{"compound": "PbO2", "space_group": "Pnnm", "system": "(100) surface, 12.5 Å film", "method": "HSEsol+SOC", "IP [eV]": 8.60}
{"compound": "Cd2HgTe3", "space_group": "Imm2", "system": "(100) slab, 9.2 Å film", "method": "r²SCAN", "IP [eV]": 5.40}
{"compound": "Ba2Se3", "space_group": "P-1", "system": "(001) slab, 13.0 Å film", "method": "PBEsol", "IP [eV]": 3.97}
{"compound": "Rb2TeBr4I2", "space_group": "I4/m", "system": "(101) surface, 19.1 Å film", "method": "BEEF-vdW", "IP [eV]": 6.18}
{"compound": "YCuP", "space_group": "I41md", "system": "(110) slab, 5.5 Å film", "method": "PBEsol", "IP [eV]": 3.49}
{"compound": "orthorhombic lanthanum yttriate", "system": "(001) slab, 11.7 Å film", "method": "PBEsol", "IP [eV]": 4.81}
{"compound": "rhombohedral divanadium trioxide", "system": "(10-11) slab, 7.9 Å film", "method": "HSE06", "remark": "doubtful", "IP [eV]": 4.19}
{"compound": "W2Mo3Se10", "space_group": "Cm", "system": "sheet, 2 layers", "method": "rVV10", "remark": "doubtful", "IP [eV]": 5.15}
{"compound": "TlPS3", "space_group": "Immm", "system": "(110) slab, 10.2 Å film", "method": "HISS", "IP [eV]": 6.67}
{"compound": "PbSn2Te3", "space_group": "Immm", "system": "(100) surface, 9.0 Å film", "method": "r²SCAN", "IP [eV]": 4.63}
{"compound": "BaMgBiH", "space_group": "P3m1", "system": "(11-20) slab, 12.0 Å film", "method": "LDA", "IP [eV]": 4.37}
{"compound": "In3Al2P3As2", "space_group": "Imm2", "system": "(100) slab, 4.1 Å film", "method": "sX-LDA", "IP [eV]": 5.64}
{"compound": "AuCoF6", "space_group": "P-1", "system": "freestanding sheet, 1 layer", "method": "HSE06", "IP [eV]": 10.32}
{"compound": "Hf3Zr2S8Te2", "space_group": "Cm", "system": "freestanding sheet, 2 layers", "method": "optPBE-vdW", "IP [eV]": 5.30}
{"compound": "Ruddlesden-Popper distrontium titanate", "space_group": "I4/mmm", "system": "(100) slab, 5.8 Å film", "method": "HISS", "IP [eV]": 5.14}
{"compound": "TiSnS3Se", "space_group": "Imm2", "system": "(110) slab, 10.1 Å film", "method": "r2SCAN+SOC", "IP [eV]": 5.94}
{"compound": "calcium difluoride", "space_group": "Fm-3m", "system": "(311) slab, 8.2 Å film", "method": "r²SCAN", "IP [eV]": 7.36, "experiment": "CaF2 (Fm-3m): ionisation energy 11.96 eV (printed as work function, Fermi energy plus half the gap)"}
{"compound": "CdSnAsSb", "space_group": "R3m", "system": "(11-20) surface, 4.4 Å film", "method": "r2SCAN+SOC", "IP [eV]": 5.20}
{"compound": "12H-cadmium diiodide", "space_group": "P-3m1", "system": "freestanding sheet, 3 layers", "method": "r2SCAN+D3(BJ)", "IP [eV]": 6.61}
{"compound": "InSb5Te9", "space_group": "Cm", "system": "freestanding sheet, 1 layer", "method": "rVV10", "remark": "doubtful", "IP [eV]": 5.22}
{"compound": "dipotassium pentaselenide", "space_group": "C2/m", "system": "(110) slab, 12.3 Å film", "method": "PBEsol", "IP [eV]": 3.60}
{"compound": "Sb4S3Te3", "space_group": "P2/m", "system": "sheet, 2 layers", "method": "vdW-DF-cx", "IP [eV]": 5.02}
{"compound": "ordered AlP0.4Sb0.6", "space_group": "Imm2", "system": "(100) slab, 8.3 Å film", "method": "vdW-DF3-opt2", "IP [eV]": 5.35}
{"compound": "MgHgSe2", "space_group": "Cm", "system": "(010) surface, 6.4 Å film", "method": "HSE03", "IP [eV]": 6.13}